Computed values

trigonal SrScPt2Ga2(11-20) surface [P-3m1], 8.8 Å slab by r2SCAN+SOC → electronic density of states near the Fermi level (within about 0.2 eV) 0.618 states/eV per atom
ScGeTe3, I_{Te} defect (next to 3 Ge and 3 Sc) in a sheet, on 1 of 12 sublattice sites by r2SCAN+SOC → electronic density of states near the Fermi level (within about 0.4 eV) 0.387 states/eV per atom
monoclinic AuCuSi2 [P2/m], Si_{Cu}^{×} defect, 32-atom simulation cell by vdW-DF2 → electronic density of states near the Fermi level (within about 0.4 eV) 0.220 states/eV per atom
tetragonal Pt4ZnAl3(100) surface [I4/mmm], 10.0 Å slab by vdW-DF3-opt1 (remark: doubtful) → electronic density of states near the Fermi level (within about 0.2 eV) 0.371 states/eV per atom
Ag8In2Sn [C2/m], (100) surface, 14.3 Å film by LDA (remark: doubtful: it includes the strain energy of another functional's geometry) → surface formation energy 1.08 J/m²
Pb2Sn2HgS5 [Cm], Br substituting for S (site 5 of 5), 1 in 15 by r²SCAN → cell length a 7.354 Å, b lattice parameter 4.236 Å, c-axis lattice parameter 17.19 Å, doped-site bond distance d_avg, averaged over the 6 nearest neighbours 3.195 Å, volume change per atom 3.292 %
tetragonal potassium monoferrite (KFeO2) [I-42d], Mn_{Fe} defect, on 1 of 8 sublattice sites by HSE → ΔE_sub 0.29 eV
tetragonal Sc2AgGa [P4/mmm], Ge_{Ga} defect, on 1 of 8 sublattice sites by GGA-PBEsol → electronic density of states near the Fermi level (within about 0.4 eV) 0.762 states/eV per atom
rhombohedral Nb4W3 [R-3m], Mo_{Nb} defect (next to 5 Nb and 3 W), on 1 of 16 sublattice sites by r2SCAN+SOC → electronic density of states near the Fermi level (within about 0.4 eV) 0.769 states/eV per atom
tetragonal Pd12In3Sn [P4/mmm], Zn_{In} defect (site 1 of 2), on 1 of 6 sublattice sites by SG4 → ΔE_sub 0.73 eV
CsH2N, (110) thin film, slab thickness of about 10 Å, indexed in the ordered cell, H atoms nearest the surface replaced with Li by HSE12 → theoretical bandgap energy 0.84 eV
cubic Hf6In2S(111) surface [Fm-3m], 15.8 Å slab by HISS → theoretical bandgap energy 0.00 eV
trigonal SrAgCu2Sb2(10-10) surface [P-3m1], 3.8 Å slab by r²SCAN → average nearest-neighbor distance 2.654 Å, vertical distance between the film's topmost and bottommost nuclei 2.554 Å, minimum nearest-neighbour distance 2.496 Å
monoclinic In2Cu2Sn(001) surface [C2/c], 8.6 Å slab by GGA-PBEsol → surface formation energy 1.03 J/m²
rhombohedral NaRhSe2 [R-3m] by PET-OMat-S (machine-learned potential) (remark: without LO-TO splitting) → top zone-centre optical mode 222 cm^-1
monoclinic NaFeSe2O8 [C2/m], Cl_{O} defect (site 3 of 3), on 1 of 24 sublattice sites by LDA+U → theoretical largest energy gap near the Fermi level 1.181 eV, theoretical energy of the lowest unoccupied state relative to the highest occupied state 0.000 eV